Calculated properties

bare Ru(0001) versus amorphous SiO2 with 4.1 OH per nm², initial uptake of dicarbonyl(cyclopentadienyl)(ethyl)ruthenium after the inhibitor (dimethylamino)trimethylsilane (100 Pa; a full layer wherever it stays), precursor at 10 Pa
functional: transition-state theory on r2SCAN+rVV10 (no better than guessing on published processes)
remark: this method missed its lab check on sticking probabilities; first steps on ideal surfaces, not a film's selectivity; one patch of a glass that a learned potential made; the slab has a lower form; this approach missed its lab check on selectivity; uptake on Ru(0001) is rough; uptake on SiO2 may be too high
log10 of the relative uptake rate on Ru(0001) versus SiO2 at 150 °C: 30.7
log10 of the relative uptake rate on Ru(0001) versus SiO2 at 250 °C: 24.8